First-principles data

Y4Si3 in I-43d
functional: r²SCAN
reflectance (450 nm): 37 %
reflectance (550 nm): 47 %
reflectance (633 nm): 48 %
reflectance (650 nm): 49 %

Ca2La2Pt3 in R-3m
functional: r²SCAN
states at Fermi level with spin-orbit coupling: 0.69 per eV per atom
cohesive energy with spin-orbit coupling: 4.86 eV/atom